| formula | system | theory | remark | result |
|---|---|---|---|---|
| aqueous cleavage of the Si-O bond of Si(OH)-O at a corner of the cube Si8O12, whose other corners bear H (a cluster model of SiO2) by HF2⁻ | 3 further explicit waters, etchant at 1 mol/L, associative path | ωB97M-V/SMD//B3LYP-D4 | this method missed its lab check; in ωB97M-V/SMD it lies below a neighboring minimum, so is no barrier from that side | G(TS1) − G(separated reactants) for Si–F formation at 25 °C 5.4 kJ mol⁻¹ |
| H3PO4 pathway for Si–O cleavage of the SiO_xN_y model cluster Si(NHSiH3)(OSiH3)(OH)-OSiH3 in water | 3 further explicit waters, etchant at 1 mol/L, associative path | ωB97M-V/SMD//B3LYP-D4 | this method missed its lab check; no saddle was found, so a constrained structure stands in for it | G(TS1) − G(separated reactants) for Si–O formation at 25 °C 54.4 kJ mol⁻¹ |
| NH2O⁻-induced Ge–Ge cleavage of Ge(GeH3)(OH)2-GeH3 in water (cluster model for Ge) | 3 further explicit waters, etchant at 1 mol/L, associative path | PBE0-D3(BJ)/SMD//B3LYP-D4 | this method missed its lab check; no saddle was found, so a constrained structure stands in for it | G(TS1) − G(separated reactants) for Ge–O formation at 25 °C 16.8 kJ mol⁻¹ |
| the aqueous cleavage of the Si-Ge bond of SiH2(GeH3)-GeH3 (a cluster model of SiGe) by water | 3 further explicit waters, in pure water, associative path | r²SCAN-D4/SMD//B3LYP-D4 | this method missed its lab check; in ωB97M-V/SMD it lies below a neighboring minimum, so is no barrier from that side | free energy of TS1 with respect to the isolated reactants at 25 °C (Si–O formation with 2 H transfers) 95.3 kJ mol⁻¹ |
| aqueous oxidation of the Si-H bond of Si-H at a corner of a ten-atom cage cut from silicon and capped with H, as on a (111) face (a cluster model of silicon) by H2O2 | 3 further explicit waters, etchant at 1 mol/L, multistep oxidation | LC-ωPBE-D3(BJ)/SMD//B3LYP-D4 | this method missed its lab check; in ωB97M-V/SMD it lies below a neighboring minimum, so is no barrier from that side | free energy of TS1 with respect to the isolated reactants at 25 °C (Si–O formation with 2 H transfers) 111.0 kJ mol⁻¹ |
| Ge–Ge oxidation by H2O2(aq) in the GeH2(OH)-GeH3 cluster model of Ge | 3 further explicit waters, etchant at 1 mol/L, multistep oxidation | LC-ωPBE-D3(BJ)/SMD//B3LYP-D4 | this method missed its lab check; in ωB97M-V/SMD it lies below a neighboring minimum, so is no barrier from that side | free energy of TS1 with respect to the isolated reactants at 25 °C (Ge–O formation with 2 H transfers) 93.7 kJ mol⁻¹ |
| Si-N cleavage reaction in silicon nitride wet etching by aqueous HF2⁻ (model cluster SiF3-NH2) | 3 further explicit waters, etchant at 1 mol/L, associative path | PBE0-D3(BJ)/SMD//B3LYP-D4 | this method missed its lab check; no saddle was found, so a constrained structure stands in for it | G(TS1) − G(separated reactants) for Si–F formation at 25 °C 31.7 kJ mol⁻¹ |
| the aqueous cleavage of the Ge-Si bond of GeH(SiH3)2-SiH3 (a cluster model of SiGe) by OH⁻ | 3 further explicit waters, etchant at 1 mol/L, direct path with no adduct | r²SCAN-D4/SMD//B3LYP-D4 | this method missed its lab check; no saddle was found, so a constrained structure stands in for it | ΔG(TS1) vs. separated reactants (Ge-O forms, Ge-Si breaks, 25 °C) 132.3 kJ mol⁻¹ |
| aqueous cleavage of the Si-O bond of SiH2(SiH3)-OH (a cluster model of silicon) by F⁻ | 3 further explicit waters, etchant at 1 mol/L, associative path | r²SCAN-D4/SMD//B3LYP-D4 | this method missed its lab check; no saddle was found, so a constrained structure stands in for it | G(TS1) − G(separated reactants) for Si–F formation at 25 °C 43.0 kJ mol⁻¹; free energy of the second transition state (Si–O bond breaking and hydrogen transfer) with respect to the isolated reactants at 25 °C 77.1 kJ mol⁻¹ |
| Si–H bond oxidation in SiF3-H by aqueous H2O2 | 3 further explicit waters, etchant at 1 mol/L, multistep oxidation | DLPNO-CCSD(T)/CBS//B3LYP-D4 plus ωB97M-V/SMD solvation | this method missed its lab check; no saddle was found, so a constrained structure stands in for it; in ωB97M-V/SMD it lies below a neighboring minimum, so is no barrier from that side | relative Gibbs energy of TS1 (Si-O bond forming and H transfer, 25 °C, separated reactants taken as zero) 31.5 kJ mol⁻¹ |
| Ge–H bond scission by OH⁻(aq) in the GeH(GeH3)F-H cluster model of germanium | 3 further explicit waters, etchant at 1 mol/L, associative path | ωB97M-V/C-PCM//B3LYP-D4 | this method missed its lab check; no saddle was found, so a constrained structure stands in for it; in ωB97M-V/SMD it lies below a neighboring minimum, so is no barrier from that side | G(TS1) − G(separated reactants) for Ge–O formation at 25 °C 33.8 kJ mol⁻¹ |
| the aqueous oxidation of the Si-Ge bond of Si(OSiH3)2(GeH3)-GeH3 (a cluster model of SiGe under its native oxide) by H2O2 | 3 further explicit waters, etchant at 1 mol/L, multistep oxidation | ωB97M-V/C-PCM//B3LYP-D4 | this method missed its lab check; in ωB97M-V/SMD it lies below a neighboring minimum, so is no barrier from that side | relative Gibbs energy of TS1 (Si-O bond forming and H transfer, 25 °C, separated reactants taken as zero) 71.7 kJ mol⁻¹ |